Formula & Space group & Case & Theory & Result \\
\hline
Pd0.492Rh0.508 & Fm-3m & random alloy & r2SCAN & mean separation between nearest-neighbor palladium atoms 2.74 Å; mean Pd–Rh NN distance 2.74 Å; mean separation between nearest-neighbor rhodium atoms 2.70 Å \\
LuV$_{0.75}$Ni$_{0.25}$O$_3$ & No. 62 & chemically disordered alloy & r2SCAN+U & mean V–O NN distance 1.99 Å; mean Ni–O NN distance 2.06 Å \\
ZnO$_{0.967}$S$_{0.033}$ & No. 186 & chemically disordered alloy & r2SCAN & mean Zn–O NN distance 1.98 Å; mean Zn–S NN distance 2.25 Å \\
Lu$_2$Ru$_{0.25}$Sn$_{1.75}$O$_7$ & No. 227 & chemically disordered alloy & r2SCAN & mean Ru–O NN distance 2.00 Å; mean Sn–O NN distance 2.04 Å \\
Pb$_{0.867}$Zn$_{0.133}$Te & No. 225 & chemically disordered alloy & r2SCAN+rVV10 & mean Pb–Te NN distance 3.25 Å; mean Zn–Te NN distance 3.13 Å \\
ScNb$_{0.1}$Ta$_{0.9}$O$_4$ & No. 13 & chemically disordered alloy & r2SCAN & mean Nb–O NN distance 2.01 Å; mean Ta–O NN distance 2.00 Å \\
Co$_{0.733}$Ir$_{0.267}$Al & No. 221 & chemically disordered alloy & r2SCAN & mean Co–Al NN distance 2.49 Å; mean Ir–Al NN distance 2.54 Å \\
Lu$_{1.5}$Ho$_{0.5}$Ge$_2$O$_7$ & No. 92 & chemically disordered alloy & r2SCAN & mean Lu–O NN distance 2.29 Å; mean Ho–O NN distance 2.31 Å \\
Gd$_{0.75}$Y$_{1.25}$WO$_6$ & No. 19 & chemically disordered alloy & r2SCAN & mean Gd–O NN distance 2.36 Å; mean Y–O NN distance 2.34 Å \\
Cd$_{0.625}$Mg$_{0.375}$GeAs$_2$ & No. 122 & chemically disordered alloy & r2SCAN+rVV10 & mean Cd–As NN distance 2.64 Å; mean Mg–As NN distance 2.60 Å \\
Ba$_2$Ir$_{0.733}$Sn$_{0.267}$O$_4$ & No. 139 & chemically disordered alloy & r2SCAN & mean Ir–O NN distance 2.03 Å; mean Sn–O NN distance 2.06 Å \\
HgS$_{0.738}$Te$_{0.262}$ & No. 154 & chemically disordered alloy & r2SCAN+rVV10 & mean Hg–S NN distance 2.40 Å; mean Hg–Te NN distance 2.66 Å \\
Sr0.9Ca0.1WO4 & I41/a & random alloy & r2SCAN & mean Sr–O NN distance 2.59 Å; mean Ca–O NN distance 2.51 Å \\
Sb$_{0.5}$Bi$_{0.5}$ & No. 166 & chemically disordered alloy & r2SCAN+rVV10 & mean separation between nearest-neighbor antimony atoms 2.92 Å; mean Sb–Bi NN distance 3.00 Å; mean separation between nearest-neighbor bismuth atoms 3.06 Å \\
LaPd$_{0.75}$Ni$_{0.25}$Ge$_2$ & No. 63 & chemically disordered alloy & r2SCAN & mean Pd–Ge NN distance 2.52 Å; mean Ni–Ge NN distance 2.40 Å \\
CdSnAsP & I-42d & random alloy & r2SCAN+rVV10 & mean Cd–As NN distance 2.64 Å; mean Cd–P NN distance 2.57 Å; mean Sn–As NN distance 2.60 Å; mean Sn–P NN distance 2.53 Å \\
Ti$_{0.625}$Ir$_{0.375}$O$_2$ & No. 61 & chemically disordered alloy & r2SCAN & mean Ti–O NN distance 1.97 Å; mean Ir–O NN distance 1.99 Å \\
Cu2CdGeTeSe3 & I-42m & random alloy & r2SCAN+rVV10 & mean Cu–Te NN distance 2.54 Å; mean Cu–Se NN distance 2.41 Å; mean Cd–Te NN distance 2.80 Å; mean Cd–Se NN distance 2.66 Å; mean Ge–Te NN distance 2.59 Å; mean Ge–Se NN distance 2.41 Å \\
Cu$_2$Si$_{0.25}$Ge$_{0.75}$Se$_3$ & No. 9 & chemically disordered alloy & r2SCAN & mean Si–Se NN distance 2.33 Å; mean Ge–Se NN distance 2.43 Å \\
Mg$_{0.622}$Zn$_{0.378}$Se & No. 216 & chemically disordered alloy & r2SCAN+rVV10 & mean Mg–Se NN distance 2.56 Å; mean Zn–Se NN distance 2.46 Å \\
Sr$_2$Ru$_{0.733}$Rh$_{0.267}$O$_4$ & No. 139 & chemically disordered alloy & r2SCAN & mean Ru–O NN distance 1.97 Å; mean Rh–O NN distance 2.02 Å \\
MoSe$_{1.857}$O$_{0.143}$ & No. 160 & chemically disordered alloy & r2SCAN+rVV10 & mean Mo–Se NN distance 2.53 Å; mean Mo–O NN distance 2.06 Å \\
Ni$_{0.5}$Cu$_{0.5}$WO$_4$ & No. 13 & chemically disordered alloy & r2SCAN+U & mean Ni–O NN distance 2.07 Å; mean Cu–O NN distance 2.08 Å \\
GdV$_{0.75}$Fe$_{0.25}$O$_3$ & No. 62 & chemically disordered alloy & r2SCAN+U & mean V–O NN distance 2.02 Å; mean Fe–O NN distance 2.03 Å \\
GaTe$_{0.364}$Se$_{0.636}$ & No. 194 & chemically disordered alloy & r2SCAN+rVV10 & mean Ga–Te NN distance 2.64 Å; mean Ga–Se NN distance 2.47 Å \\
ZnSnSb$_{0.75}$As$_{1.25}$ & No. 122 & chemically disordered alloy & r2SCAN+rVV10 & mean Zn–Sb NN distance 2.61 Å; mean Zn–As NN distance 2.47 Å; mean Sn–Sb NN distance 2.79 Å; mean Sn–As NN distance 2.64 Å \\
La$_{0.762}$Nd$_{0.238}$AlO$_3$ & No. 221 & chemically disordered alloy & r2SCAN & mean La–O NN distance 2.68 Å; mean Nd–O NN distance 2.66 Å \\
B$_{0.933}$Ir$_{0.067}$As & No. 216 & chemically disordered alloy & r2SCAN & mean B–As NN distance 2.08 Å; mean Ir–As NN distance 2.31 Å \\
CaCo0.75Mg0.25Si2O6 & C2/c & random alloy & r2SCAN+U & mean Co–O NN distance 2.10 Å; mean Mg–O NN distance 2.08 Å \\
Ni$_{0.938}$Cr$_{0.062}$O & No. 225 & chemically disordered alloy & r2SCAN+U & mean Ni–O NN distance 2.10 Å; mean Cr–O NN distance 2.12 Å \\
Sc$_{0.75}$Ti$_{0.25}$Pd$_2$In & No. 225 & chemically disordered alloy & r2SCAN & mean Sc–Pd NN distance 2.84 Å; mean Ti–Pd NN distance 2.75 Å \\
Mo$_3$S$_3$Se & No. 148 & chemically disordered alloy & r2SCAN & mean Mo–S NN distance 2.44 Å; mean Mo–Se NN distance 2.58 Å \\